Task: estimate the r²SCAN+rVV10 result for an antipolar Pbca Hf0.5Zr0.5O2 (100) slab in vacuum (6 cation layers) (indexed on a 10.0 × 5.2 × 5.1 Å cell, Hf and Zr in alternate planes, with 1 NH3 taken up on each face per 27 Å² cell) (remark: not checked against measurements).
Answer: mean surface M–(μ_1-NH3) distance 2.32 angstrom, average net charge from Bader analysis of surface NH3 coordinated to 1 metal center 0.07 e, ⟨d_M–O⟩ for surface μ_2-O 2.01 angstrom, average net atomic charge (Bader) of surface oxygen with 2 cation neighbors -1.27 e, ⟨d_M–O⟩ for surface μ_4-O 2.22 angstrom and average net atomic charge (Bader) of surface oxygen with 4 cation neighbors -1.36 e